DFT results

Ge2BiAsSe2 (Cm), 1 + 1 superlattice
functional: r²SCAN+D3(BJ)
Bi–neighbour distance averaged over the 3 closest atoms: 2.741 Å
As–neighbour distance averaged over the 3 closest atoms: 2.603 Å

Rb2Al2BiAsH2 (Pc), 2 + 2 superlattice
functional: hybrid DFT (HSE06)
Bi–neighbour distance averaged over the 3 closest atoms: 2.767 Å
As–neighbour distance averaged over the 3 closest atoms: 2.490 Å